Calculated properties

Calculations on AlNbO4 [I41md] with r²SCAN yield a volume of 10 Å³ per atom. Calculations on half-Heusler HfRhBi with LDA yield an electron effective mass of 0.20 electron masses. With HISS, we obtain for orthorhombic Tl₂SCl₆ [Immm] a computed smallest direct gap of 3.449 eV, a shear modulus (Hill average) of 7.80 GPa, a Young's modulus (Hill average) of 20.05 GPa, a Poisson's ratio (Hill average) of 0.286, a longitudinal speed of sound in a polycrystal of 2.388 km/s and a transverse speed of sound in a polycrystal of 1.308 km/s. Calculations on rhombohedral In₂B₂P₃As [R3m] with HISS yield an electron effective mass of 0.27 electron masses.